DFT results

When Pb3ZrTiRuO9 in Amm2 is calculated with PBEsol+DMFT, the largest lasting moment of a d shell in the paramagnet is 1.521 μB and the largest instantaneous moment of a d shell is 1.961 μB.